{"formula": "SrGe2Te3", "sg": "P-3m1, trigonal", "xc": "rVV10+SOC", "bulk modulus [GPa]": 41}
{"formula": "Zr3NbAl2N2 (zirconium niobium aluminum nitride)", "sg": "P3m1, trigonal", "xc": "DFT (r2SCAN)", "E_f [eV/atom]": -1.11}
{"formula": "La2Sn2O7 (lanthanum stannate)", "sg": "Fd-3m, cubic", "case": "uniaxial strain ε = -2% along [001]", "lab value": "unstrained La2Sn2O7 (cubic, Fd-3m): optical gap = 3.93 eV (hydrothermal powder, 13 nm crystallites, from absorption edge, UV-vis diffuse reflectance)", "xc": "PBE0", "calculated minimum direct band gap [eV]": 5.114}
{"formula": "NbAu3Ni intermetallic", "sg": "C2/c, monoclinic", "xc": "DFT (r2SCAN)", "density ρ [g/cm^3]": 15.29, "mean nearest-neighbor separation [Å]": 2.696, "lattice parameter a [Å]": 4.891, "unit cell dimension b [Å]": 13.93, "lattice parameter c [Å]": 4.886, "angle between the a and c axes of the conventional cell [°]": 104.4}
{"formula": "C12H4Cl4S4", "sg": "P21/c, monoclinic", "case": "under 3 GPa", "xc": "HSE06+D3(BJ)", "calculated VBM–CBM gap [eV]": 3.18}
{"formula": "CdPd5AlGa intermetallic", "sg": "I4mm, tetragonal", "xc": "DFT (r2SCAN)", "density of electronic states g(E) within roughly 0.2 eV on either side of the Fermi level [states/eV per atom]": 0.332}
{"formula": "NiPdIn2 intermetallic", "sg": "Pmm2, orthorhombic", "xc": "hybrid DFT (HSE06)", "remark": "doubtful: it includes the strain energy of another functional's geometry", "ΔE vs. Pmmm order [meV/atom]": 1.500}
{"formula": "RuCo3Si8 (ruthenium cobalt silicide)", "sg": "Cmmm, orthorhombic", "case": "under 12 GPa", "xc": "GFN1-xTB (tight binding)", "atomic volume [Å³/atom]": 13.5}
{"formula": "ordered Hg0.2Cd0.8Se", "sg": "I-4, tetragonal", "xc": "evGW0@r²SCAN", "calculated minimum direct band gap [eV]": 1.068}
{"formula": "W2MoSe4Te2", "sg": "P3m1", "case": "+1.5% biaxial strain in the (0001) plane", "xc": "SevenNet-0+D3(BJ) (machine-learned potential)", "ΔE vs. the undeformed cell [meV/atom]": 5.908, "average in-plane stress (tensile positive) [GPa]": 2.841}
{"formula": "In5C3N", "sg": "P63mc, hexagonal", "case": "(10-10) in-plane biaxial strain of +1.5%, no out-of-plane cell relaxation", "xc": "DFT (PBEsol)", "ΔE vs. the undeformed cell [meV/atom]": 5.071, "average in-plane stress (tensile positive) [GPa]": 3.377}
{"formula": "Fe2PdAlC (iron palladium aluminum carbide)", "sg": "P4/mmm, tetragonal", "xc": "DFT (r2SCAN)", "remark": "doubtful", "minimum optical phonon frequency ω_min at the Γ point (imaginary modes negative) [cm^-1]": 53.38}